First-principles data

According to DFT-LDA, TiPbO2Se (space group P4/mmm) (at the lattice parameters of PbTiO2S) has a wavenumber of the lowest-lying optical phonon at the Brillouin zone centre (negative if imaginary) of -210.2 cm-1.

At the DFT (PBEsol) level, Cd3Se2Te (space group Cmc2_1) (-1.2% [100] uniaxial strain) shows a wavenumber of the lowest-lying optical phonon at the Brillouin zone centre (negative if imaginary) of 30.35 cm-1.

At the PET-MAD-S 1.6 (machine-learned potential) level, half-Heusler PtTiGe (space group F-43m) (under biaxial strain of +0.5% in the (111) plane) shows a wavenumber of the lowest-lying optical phonon at the Brillouin zone centre (negative if imaginary) of 204.2 cm-1.

According to DFT (PBEsol), HfCs4GeCl12 (space group R-3m) has a wavenumber of the lowest-lying optical phonon at the Brillouin zone centre (negative if imaginary) of 25.20 cm-1, an average ε_∞ of 2.998 and a directionally averaged long-wavelength refractive index of 1.732.

According to MACE-MPA-0 (machine-learned potential), Al6Ru4EuBa (space group P6/mmm) (remark: doubtful: it relaxed to a cell whose proportions differ from the given one's by over 8%) has a wavenumber of the lowest-lying optical phonon at the Brillouin zone centre (negative if imaginary) of -89.98 cm-1.

According to DFT (r2SCAN), ZrO2 (space group Pbcn) has a wavenumber of the lowest-lying optical phonon at the Brillouin zone centre (negative if imaginary) of 124.1 cm-1.

At the SevenNet-l3i5+D3(BJ) (machine-learned potential) level, wurtzite GaSb (space group P6_3mc) shows a wavenumber of the lowest-lying optical phonon at the Brillouin zone centre (negative if imaginary) of 40.22 cm-1.

At the EAM (force field) level, hcp Co (space group P6_3/mmc) (+3.6% (0001) biaxial strain, out-of-plane dimension fixed) shows a wavenumber of the lowest-lying optical phonon at the Brillouin zone centre (negative if imaginary) of 154.1 cm-1.